Simulation summary

* orthorhombic intermetallic BaIn (Cmcm, no. 63), structure optimized with r2SCAN, axes chosen so that b > a > c: PBEsol + Boltzmann transport with a constant relaxation time (remark: the same calculation in r2SCAN missed its lab check on Hall coefficients for a constant mean free path; the mean Hall coefficient's sign depends on the scattering that is assumed) 295 K ordinary Hall coeff. (low field, B along a, − for electrons, + for holes) -17.3 ×10⁻¹⁰ m³/C, ordinary RH (B ∥ b, B → 0, 295 K) -3.64 ×10⁻¹⁰ m³/C, 295 K low-field ordinary Hall coefficient (B along c, electrons negative, holes positive) -15.2 ×10⁻¹⁰ m³/C, ordinary Hall effect (OHE) coefficient averaged over orientations at 295 K (weak field, negative for electrons) -12.1 ×10⁻¹⁰ m³/C
* filled β-Mn-type Mo3Pd2N, DFT-r2SCAN optimised crystal structure: r2SCAN + SOC + Boltzmann transport with a constant mean free path (remark: the same calculation in r2SCAN missed its lab check; the mean Hall coefficient's sign depends on the scattering that is assumed) low-field ordinary Hall constant at 295 K (positive if hole-like) 5.23 ×10⁻¹⁰ m³/C
* TiGeSb (P4/nmm), r2SCAN structure: LAK + Boltzmann transport with a constant relaxation time (remark: the same calculation in r2SCAN missed its lab check on Hall coefficients for a constant mean free path; a component's sign depends on the scattering that is assumed; so anisotropic that a polycrystal's value can lie far from the mean) 295 K ordinary Hall coeff. (low field, B along a, − for electrons, + for holes) -0.562 ×10⁻¹⁰ m³/C, 295 K low-field ordinary Hall coefficient (B along c, electrons negative, holes positive) 2.41 ×10⁻¹⁰ m³/C, ordinary Hall effect (OHE) coefficient averaged over orientations at 295 K (weak field, negative for electrons) 0.429 ×10⁻¹⁰ m³/C
* trigonal silver lead oxide Ag5Pb2O6 (P-31m, no. 162), DFT-r2SCAN optimised crystal structure: HSE06 + Boltzmann transport with a constant relaxation time (remark: the same calculation in r2SCAN missed its lab check on Hall coefficients for a constant mean free path) 295 K ordinary Hall coeff. (low field, B along a, − for electrons, + for holes) -7.39 ×10⁻¹⁰ m³/C, 295 K low-field ordinary Hall coefficient (B along c, electrons negative, holes positive) -12.7 ×10⁻¹⁰ m³/C, ordinary Hall effect (OHE) coefficient averaged over orientations at 295 K (weak field, negative for electrons) -9.14 ×10⁻¹⁰ m³/C
* TiNiSi-type LaPdSn, relaxed using the r2SCAN functional, b the shortest axis and c the longest: r2SCAN + Boltzmann transport with a constant mean free path (remark: this method missed its lab check) 295 K ordinary Hall coeff. (low field, B along a, − for electrons, + for holes) 5.54 ×10⁻¹⁰ m³/C, ordinary RH (B ∥ b, B → 0, 295 K) -4.67 ×10⁻¹⁰ m³/C, 295 K low-field ordinary Hall coefficient (B along c, electrons negative, holes positive) 4.06 ×10⁻¹⁰ m³/C, ordinary Hall effect (OHE) coefficient averaged over orientations at 295 K (weak field, negative for electrons) 1.65 ×10⁻¹⁰ m³/C
* orthorhombic intermetallic Sr2Pd2Al (Fdd2, no. 43), structure optimized with r2SCAN, axes chosen so that b > a > c: LAK + Boltzmann transport with a constant mean free path (remark: the same calculation in r2SCAN missed its lab check; the mean Hall coefficient's sign depends on the scattering that is assumed) 295 K ordinary Hall coeff. (low field, B along a, − for electrons, + for holes) -1.95 ×10⁻¹⁰ m³/C, ordinary RH (B ∥ b, B → 0, 295 K) 3.56 ×10⁻¹⁰ m³/C, 295 K low-field ordinary Hall coefficient (B along c, electrons negative, holes positive) 1.15 ×10⁻¹⁰ m³/C, ordinary Hall effect (OHE) coefficient averaged over orientations at 295 K (weak field, negative for electrons) 0.924 ×10⁻¹⁰ m³/C
* orthorhombic barium palladium antimonide BaPdSb2 (Cmcm, no. 63), structure optimized with r2SCAN, axes chosen so that b > c > a: r2SCAN + Boltzmann transport with a constant relaxation time (remark: this method missed its lab check on Hall coefficients for a constant mean free path; without dispersion, so weakly bound layers or chains may lie too far apart; so anisotropic that a polycrystal's value can lie far from the mean) 295 K ordinary Hall coeff. (low field, B along a, − for electrons, + for holes) -6.15 ×10⁻¹⁰ m³/C, ordinary RH (B ∥ b, B → 0, 295 K) 2.27 ×10⁻¹⁰ m³/C, 295 K low-field ordinary Hall coefficient (B along c, electrons negative, holes positive) 10.4 ×10⁻¹⁰ m³/C, ordinary Hall effect (OHE) coefficient averaged over orientations at 295 K (weak field, negative for electrons) 2.17 ×10⁻¹⁰ m³/C
* hexagonal hafnium osmium germanide HfOsGe (P-62m, no. 189), DFT-r2SCAN optimised crystal structure: PBEsol + Boltzmann transport with a constant mean free path (remark: the same calculation in r2SCAN missed its lab check; a component's sign depends on the scattering that is assumed; so anisotropic that a polycrystal's value can lie far from the mean) 295 K ordinary Hall coeff. (low field, B along a, − for electrons, + for holes) -1.62 ×10⁻¹⁰ m³/C, 295 K low-field ordinary Hall coefficient (B along c, electrons negative, holes positive) -21.0 ×10⁻¹⁰ m³/C, ordinary Hall effect (OHE) coefficient averaged over orientations at 295 K (weak field, negative for electrons) -8.08 ×10⁻¹⁰ m³/C
* tetragonal lanthanum ruthenium silicide LaRuSi3 (I4mm, no. 107), DFT-r2SCAN optimised crystal structure: r2SCAN + SOC + Boltzmann transport with a constant mean free path (remark: the same calculation in r2SCAN missed its lab check) 295 K ordinary Hall coeff. (low field, B along a, − for electrons, + for holes) 1.20 ×10⁻¹⁰ m³/C, 295 K low-field ordinary Hall coefficient (B along c, electrons negative, holes positive) 1.68 ×10⁻¹⁰ m³/C, ordinary Hall effect (OHE) coefficient averaged over orientations at 295 K (weak field, negative for electrons) 1.36 ×10⁻¹⁰ m³/C
* trigonal La2PBr2 (P-3m1, no. 164), DFT-r2SCAN optimised crystal structure: LAK + Boltzmann transport with a constant relaxation time (remark: the same calculation in r2SCAN missed its lab check on Hall coefficients for a constant mean free path; without dispersion, so weakly bound layers or chains may lie too far apart; so anisotropic that a polycrystal's value can lie far from the mean; numerically unsure, as it hardly conducts in one direction) 295 K ordinary Hall coeff. (low field, B along a, − for electrons, + for holes) -8.61 ×10⁻¹⁰ m³/C, 295 K low-field ordinary Hall coefficient (B along c, electrons negative, holes positive) -7.61 ×10⁻¹⁰ m³/C, ordinary Hall effect (OHE) coefficient averaged over orientations at 295 K (weak field, negative for electrons) -8.27 ×10⁻¹⁰ m³/C
* hexagonal intermetallic BaTl2 (P6_3/mmc, no. 194), DFT-r2SCAN optimised crystal structure: HSE06 + Boltzmann transport with a constant relaxation time (remark: the same calculation in r2SCAN missed its lab check on Hall coefficients for a constant mean free path; the mean Hall coefficient's sign depends on the scattering that is assumed) 295 K ordinary Hall coeff. (low field, B along a, − for electrons, + for holes) -14.5 ×10⁻¹⁰ m³/C, 295 K low-field ordinary Hall coefficient (B along c, electrons negative, holes positive) -54.6 ×10⁻¹⁰ m³/C, ordinary Hall effect (OHE) coefficient averaged over orientations at 295 K (weak field, negative for electrons) -27.9 ×10⁻¹⁰ m³/C
* rhombohedral rhodium telluride Rh3Te8 (R-3, no. 148), DFT-r2SCAN optimised crystal structure: HSE06 + Boltzmann transport with a constant mean free path (remark: the same calculation in r2SCAN missed its lab check; without dispersion, so weakly bound layers or chains may lie too far apart; so anisotropic that a polycrystal's value can lie far from the mean) 295 K ordinary Hall coeff. (low field, B along a, − for electrons, + for holes) -16.7 ×10⁻¹⁰ m³/C, 295 K low-field ordinary Hall coefficient (B along c, electrons negative, holes positive) -14.3 ×10⁻¹⁰ m³/C, ordinary Hall effect (OHE) coefficient averaged over orientations at 295 K (weak field, negative for electrons) -15.9 ×10⁻¹⁰ m³/C